Simulation summary

Formula, Method, Remark, Shortest adsorbate-surface Ir-Ir bond length [Å], Closest C(ads)–Ir(surf) contact [Å], max. Ir-C bond length (adsorbate) [Å], "r_max(C–C), adsorbate-internal bonds [Å]", max. C-O bond length (adsorbate) [Å]
Ir(CH₂CHCH)(CO)₃/Ir(111) adsorption system, rev-vdW-DF2, "some starts fell apart, so it may be short-lived", 2.69, 1.96, 2.15, 1.47, 1.18